First-principles data

[r2SCAN] monoclinic La3CuGe (space group C2/m, #12): ρλ along the worst axis = 44.3 ×10⁻¹⁶ Ω m², current spin polarisation P = 18 %